Computed values

Calculations on RbKMnF6(110) [#216] (5.9 Å film) with r²SCAN yield an ionization potential of 7.98 eV.
Calculations on a sheet of BeTlSbCl6 [P3] (2 layers) with EV93 (remark: doubtful) yield an ionization potential of 3.86 eV.
With TASK, we obtain for a (0001) film of LaBr3 (about 11 Å thick, with I for the outermost Br) an ionization potential of 6.40 eV.
Calculations on ordered HgSe0.2Te0.8(100) [#82] (20.3 Å film) with LDA yield an ionization potential of 5.17 eV.
Calculations on MgCd2SSe2(010) [#44] (12.6 Å film) with HSE06 yield an ionization potential of 6.61 eV.
With HSE12, we obtain for HgTlCl(100) [#129] (6.5 Å film) an ionization potential of 5.76 eV.
With HSE06, we obtain for ZrRhAs(110) [#216] (8.5 Å film) an ionization potential of 4.06 eV.
With LDA, we obtain for the (010) surface of InGa2Sb3 [Cmc21] (11.4 Å film) an ionization potential of 4.55 eV.
With HSE12, we obtain for MgMn2F6(0001) [#148] (20.3 Å film) (remark: doubtful: the cell's symmetry or starting geometry may have kept it from a lower structure) an ionization potential of 8.89 eV.
Calculations on BeZn2Se2Te(11-20) [#156] (6.0 Å film) with r²SCAN yield an ionization potential of 5.89 eV.
With r²SCAN, we obtain for BaAlGeF(101) [#129] (11.6 Å film) an ionization potential of 2.11 eV.
Calculations on a two-dimensional (2D) nanosheet of Bi2Sb2Ga2Te9 with PBEsol yield an ionization potential of 4.97 eV.
Calculations on the (110) surface of RbTlO [C2/m] (10.6 Å film) with WC yield an ionization potential of 2.55 eV.
Calculations on α-cristobalite GeO2(101) (8.2 Å film) with HISS yield an ionization potential of 10.55 eV.
Calculations on the (010) surface of Mg2Nb2O7 [C2/m] (4.4 Å film) with r2SCAN+rVV10 yield an ionization potential of 6.84 eV.
With rVV10, we obtain for a two-dimensional (2D) nanosheet of LaFI2 [#194] (1 layer) an ionization potential of 6.51 eV.